DFT results

GaInB2As4 (Amm2) | r2SCAN+SOC (remark: doubtful: the gap is so narrow that the bands may be inverted) | mean electron effective mass: 0.23 m_e
K2GaO2F (P-3m1) | DFT (r2SCAN) | mean electron effective mass: 0.42 m_e
AlAuHf (F-43m) | DFT (PBEsol) | mean electron effective mass: 0.31 m_e
GaIn2N3 (P-3m1), fixed Sc2GaN3 cell | DFT-LDA | mean electron effective mass: 0.25 m_e
AlGaAg2S4 (I-4) | DFT (PBEsol) | mean electron effective mass: 0.18 m_e
W4Se3S3Te2 (P1) | r2SCAN+D3(BJ) | mean electron effective mass: 0.52 m_e
AlInHgTe4 (I-4) | mTASK (remark: doubtful) | mean electron effective mass: 0.19 m_e
In5P3Sb2 (I-4m2) | r2SCAN+D4 (remark: doubtful: the gap is so narrow that the bands may be inverted) | mean electron effective mass: 0.03 m_e
B5N4P (I-4) | DFT (PBEsol) (remark: doubtful) | mean electron effective mass: 0.36 m_e
InScY2N4 (Pmmm) | SCAN+rVV10 | mean electron effective mass: 0.26 m_e
Cu2La2Ba2S4TeSe (Amm2) | DFT (r2SCAN) | mean electron effective mass: 0.73 m_e
Li3NaTe2 (P-4m2) | DFT (r2SCAN) (remark: doubtful) | mean electron effective mass: 0.39 m_e
NaTaF6 (Fm-3m) | TM (remark: doubtful) | mean electron effective mass: 6.80 m_e
MgSc2Se4 (R3m) | DFT (PBEsol) | mean electron effective mass: 1.15 m_e
AgPO3 (C2/m) | DFT (r2SCAN) | mean electron effective mass: 0.44 m_e
SnCu2BeSe2S2 (C2) | r2SCAN-L | mean electron effective mass: 0.13 m_e
CsGaSbH (P3m1) | DFT (r2SCAN) | mean electron effective mass: 0.07 m_e
CsCaAt3 (P63/mmc) | r2SCAN+D3(BJ)-ATM | mean electron effective mass: 0.39 m_e
Sr3Ca3As4P2 (P-62m) | hybrid DFT (HSE06) | mean electron effective mass: 0.21 m_e
Zn2HgMgO4 (Pmm2) | DFT-LDA (remark: doubtful: the gap is so narrow that the bands may be inverted) | mean electron effective mass: 0.10 m_e
Hf3Zr2SSe9 (P3m1) | r2SCAN+rVV10 | mean electron effective mass: 0.53 m_e
GaHg2CuTe3S (Cm) | hybrid DFT (HSE06) | mean electron effective mass: 0.06 m_e
SrCaPd2O6 (Amm2) | DFT (r2SCAN) (remark: doubtful) | mean electron effective mass: 1.19 m_e
CsLiZnTe2 (I-4m2) | WC | mean electron effective mass: 0.18 m_e